Calculated properties

With r2SCAN, we obtain for CaMg5Sn2 (Immm) an interband ε2 (0.5 eV) of 21, an interband ε2 (0.75 eV) of 25, an interband ε2 (1 eV) of 22, an interband ε2 (1.25 eV) of 18, an interband ε2 (1.5 eV) of 24 and an interband ε2 (2 eV) of 30.